MACE-MPA-0 (machine-learned potential) run on Fe2SnSi (space group P4/mmm) finished: lowest optical phonon frequency at Γ (imaginary shown as negative) = 121.0 1/cm
r²SCAN run on Cu4MgSn (space group C2/m) finished: near-Fermi-level density of states (DOS, window half-width ≈ 0.2 eV) = 0.241 states/eV per atom
rev-vdW-DF2 run on TaMo4S6Se4 (space group P3m1) finished: cell volume per atom = 18.8 Å3/atom
rVV10 run on C4H6N2Te2Ge (space group Pmmn), at 1 GPa (remark: without LO-TO splitting) finished: highest phonon wavenumber at q = 0 (without LO–TO splitting) = 3077 1/cm
HSE run on MgZr4N5 (space group I4/m) finished: formation enthalpy = -1.72 eV/atom
GGA-PBEsol run on Fe2Cu3Ge (space group P63/mmc) finished: magnetization M = 0.83 μB per atom
optB88-vdW run on Na2Li2MoO4 (space group C2/m) (remark: doubtful: it includes the strain energy of another functional's geometry) finished: formation enthalpy = -2.03 eV/atom
GGA-PBEsol run on SrMg2Pd (space group Cmcm) finished: cell volume per atom = 24.5 Å3/atom
GGA-PBEsol run on AuAgIn2 (space group P3m1), at 4 GPa finished: near-Fermi-level density of states (DOS, window half-width ≈ 0.2 eV) = 0.325 states/eV per atom
r²SCAN run on Ag12CuAu (space group Cmmm), +1% uniaxial strain along [100] finished: near-Fermi-level density of states (DOS, window half-width ≈ 0.4 eV) = 0.252 states/eV per atom
GGA-PBEsol run on PdAu4 (space group Immm) (remark: without LO-TO splitting) finished: highest phonon wavenumber at q = 0 (without LO–TO splitting) = 171 1/cm
AM05 run on TaCo2B4 (space group Immm) finished: formation enthalpy = -0.66 eV/atom